At the rev-vdW-DF2 level, CH2C(C)CHC/Ru(0001) (remark: this method missed its lab check) shows a formation energy (against CH4(g) and H2(g)) of 4.30 eV.